aqueous cleavage of the Ge-O bond of GeH(GeH3)2-OH (a cluster model of germanium) by HF with H3O⁺, explicit solvation by 3 extra waters, 1 molar etchant in preassociated form, associative channel | ωB97M-V/SMD//B3LYP-D4 (remark: this method missed its lab check; rough, as its top isn't a saddle) | overall free-energy barrier ΔG‡ (25 °C, largest climb from the reactants or any earlier minimum): 10.1 kJ mol⁻¹ | per-bond log10 TST rate (rate in s⁻¹) for 1 M preassociated etchant at T = 25 °C: 11.0